Simulation summary

We ran GGA-PBEsol on the (0001) surface plane of beta-Sn3N4 in P63/m, hexagonal (5.2 Å thick film) and found that its ⟨dNN⟩ is 2.010 Å, its distance between the top and bottom atomic planes of the slab is 4.794 Å and its min. internuclear distance is 1.939 Å.
We ran r²SCAN on the (110) surface of YScInN3 in I4mm (9.4 Å film) and found that its ⟨dNN⟩ is 2.255 Å, its distance between the top and bottom atomic planes of the slab is 7.221 Å and its min. internuclear distance is 2.164 Å.
When the (001) surface plane of CoAl6 in C2/m, monoclinic (19.0 Å thick film) is calculated with GGA-PBE, the ⟨dNN⟩ is 2.604 Å, the distance between the top and bottom atomic planes of the slab is 18.16 Å and the min. internuclear distance is 2.507 Å.
When the (11-20) surface plane of InGaPAs in R3m, rhombohedral (4.1 Å thick film) is calculated with GGA-PBE, the ⟨dNN⟩ is 2.441 Å, the distance between the top and bottom atomic planes of the slab is 2.932 Å and the min. internuclear distance is 2.311 Å.
When the (010) surface plane of Ti3NbCN3 in Cm, monoclinic (4.5 Å thick film) is calculated with GGA-PBEsol, the ⟨dNN⟩ is 2.058 Å, the distance between the top and bottom atomic planes of the slab is 3.135 Å and the min. internuclear distance is 1.997 Å.
We ran GGA-PBEsol on the (10-10) surface plane of CoCuSn2 in P-3m1, trigonal (10.3 Å thick film) and found that its ⟨dNN⟩ is 2.519 Å, its distance between the top and bottom atomic planes of the slab is 8.876 Å and its min. internuclear distance is 2.496 Å.
When the (001) surface of Ta3GeSi5 in C2 (6.6 Å film) is calculated with GGA-PBE, the ⟨dNN⟩ is 2.627 Å, the distance between the top and bottom atomic planes of the slab is 4.704 Å and the min. internuclear distance is 2.568 Å.
When the (100) surface of Al3PAs2 in I-4m2 (6.0 Å film) is calculated with r²SCAN, the ⟨dNN⟩ is 2.391 Å, the distance between the top and bottom atomic planes of the slab is 4.438 Å and the min. internuclear distance is 2.335 Å.
We ran GGA-PBEsol on the (100) surface plane of YSc2In3N6 in C2/m, monoclinic (14.7 Å thick film) and found that its ⟨dNN⟩ is 2.202 Å, its distance between the top and bottom atomic planes of the slab is 13.15 Å and its min. internuclear distance is 2.112 Å.
We ran rev-vdW-DF2 on an isolated sheet of MnNiP2S6 in C2, monoclinic (2L) and found that its ⟨dNN⟩ is 2.142 Å, its out-of-plane distance between the outermost atoms is 9.552 Å and its mean layer spacing is 6.379 Å.
When the (11-20) surface plane of CoFe in R-3m, rhombohedral (8.9 Å thick film) is calculated with GGA-PBE, the ⟨dNN⟩ is 2.438 Å, the distance between the top and bottom atomic planes of the slab is 7.638 Å and the min. internuclear distance is 2.362 Å.
We ran GGA-PBEsol on a (11-20)-oriented film of YB2 (~12 Å thick, outermost Y replaced by Sc) and found that its ⟨dNN⟩ is 2.046 Å, its out-of-plane distance between the outermost atoms is 9.648 Å and its minimum distance d_min from a substitution site to any atom in the rest of the slab is 2.601 Å.
We ran GGA-PBEsol on the (111) surface plane of Ag3Zn in Pm-3m, cubic (6.9 Å thick film) and found that its ⟨dNN⟩ is 2.815 Å, its distance between the top and bottom atomic planes of the slab is 4.682 Å and its min. internuclear distance is 2.802 Å.
When the (100) surface plane of Rb2PtS2 in Immm, orthorhombic (7.4 Å thick film) is calculated with GGA-PBE, the ⟨dNN⟩ is 2.643 Å, the distance between the top and bottom atomic planes of the slab is 6.711 Å and the min. internuclear distance is 2.198 Å.
We ran GGA-PBE on the (100) surface plane of In4GaAs2Bi3 in I-4m2, tetragonal (9.2 Å thick film) and found that its ⟨dNN⟩ is 2.762 Å, its distance between the top and bottom atomic planes of the slab is 8.240 Å and its min. internuclear distance is 2.481 Å.
We ran GGA-PBE on the (001) surface of rock-salt LaSe in Fm-3m (18.3 Å film) and found that its ⟨dNN⟩ is 2.991 Å, its distance between the top and bottom atomic planes of the slab is 15.57 Å and its min. internuclear distance is 2.896 Å.
We ran GGA-PBE on the (001) surface plane of MoPt2 in Immm, orthorhombic (12.5 Å thick film) and found that its ⟨dNN⟩ is 2.730 Å, its distance between the top and bottom atomic planes of the slab is 10.97 Å and its min. internuclear distance is 2.708 Å.
We ran GGA-PBE on the (001) surface plane of Ni3Ga4 in C2/m, monoclinic (9.3 Å thick film) and found that its ⟨dNN⟩ is 2.410 Å, its distance between the top and bottom atomic planes of the slab is 7.542 Å and its min. internuclear distance is 2.380 Å.
When a sheet of HfSn3Se8 in P2/m (2 layers) is calculated with PBE+D3(BJ), the ⟨dNN⟩ is 2.706 Å, the out-of-plane distance between the outermost atoms is 9.316 Å and the mean layer spacing is 6.072 Å.
We ran GGA-PBE on the (11-20) surface plane of ordered Cd0.5Zn0.5Te in R3m, rhombohedral (6.8 Å thick film) and found that its ⟨dNN⟩ is 2.679 Å, its distance between the top and bottom atomic planes of the slab is 5.032 Å and its min. internuclear distance is 2.613 Å.
When the (100) surface plane of BaSrBi in I4/mmm, tetragonal (7.6 Å thick film) is calculated with GGA-PBEsol, the ⟨dNN⟩ is 3.455 Å, the distance between the top and bottom atomic planes of the slab is 6.786 Å and the min. internuclear distance is 3.255 Å.
We ran r²SCAN on the (11-20) surface plane of Ga2S3 in R-3, rhombohedral (6.2 Å thick film) (remark: doubtful: the cells may differ in a second way, such as a distortion that only some of them made, so their differences needn't come from the stated change) and found that its ⟨dNN⟩ is 2.237 Å, its distance between the top and bottom atomic planes of the slab is 6.454 Å and its min. internuclear distance is 2.171 Å.
When the (11-20) surface plane of ScZnAlO4 in R3m, rhombohedral (6.4 Å thick film) is calculated with GGA-PBEsol, the ⟨dNN⟩ is 1.883 Å, the distance between the top and bottom atomic planes of the slab is 5.183 Å and the min. internuclear distance is 1.769 Å.
When the (100) surface plane of Si2CGe in Pmn21, orthorhombic (5.1 Å thick film) is calculated with GGA-PBEsol, the ⟨dNN⟩ is 2.002 Å, the distance between the top and bottom atomic planes of the slab is 4.682 Å and the min. internuclear distance is 1.824 Å.
When the (11-20) surface plane of trigonal IrTe2 (9.8 Å thick film) is calculated with GGA-PBE, the ⟨dNN⟩ is 2.604 Å, the distance between the top and bottom atomic planes of the slab is 8.274 Å and the min. internuclear distance is 2.569 Å.
When the (010) surface plane of HfTi2Si3C6 in Cm, monoclinic (4.8 Å thick film) is calculated with GGA-PBE, the ⟨dNN⟩ is 1.900 Å, the distance between the top and bottom atomic planes of the slab is 3.455 Å and the min. internuclear distance is 1.810 Å.
When the (11-20) surface of CuCrSe2 in R3m (7.4 Å film) is calculated with GGA-PBEsol, the ⟨dNN⟩ is 2.368 Å, the distance between the top and bottom atomic planes of the slab is 5.937 Å and the min. internuclear distance is 2.307 Å.
We ran r²SCAN on the (10-10) surface of wurtzite ZnO in P63mc (8.5 Å film) and found that its ⟨dNN⟩ is 1.905 Å, its distance between the top and bottom atomic planes of the slab is 6.554 Å and its min. internuclear distance is 1.851 Å.
When the (001) surface plane of orthorhombic BaBr2 in Pnma, orthorhombic (19.7 Å thick film) is calculated with r²SCAN, the ⟨dNN⟩ is 3.252 Å, the distance between the top and bottom atomic planes of the slab is 18.47 Å and the min. internuclear distance is 3.197 Å.
We ran GGA-PBEsol on the (010) surface of TiO2 in Pnma (7.5 Å film) and found that its ⟨dNN⟩ is 1.807 Å, its distance between the top and bottom atomic planes of the slab is 6.006 Å and its min. internuclear distance is 1.801 Å.
When the (110) surface plane of HfSiO4 in I41/amd, tetragonal (11.7 Å thick film) is calculated with GGA-PBE, the ⟨dNN⟩ is 1.726 Å, the distance between the top and bottom atomic planes of the slab is 11.28 Å and the min. internuclear distance is 1.629 Å.
We ran GGA-PBEsol on the (11-20) surface plane of NiMoP2 in P63/mmc, hexagonal (6.6 Å thick film) and found that its ⟨dNN⟩ is 2.243 Å, its distance between the top and bottom atomic planes of the slab is 5.173 Å and its min. internuclear distance is 2.156 Å.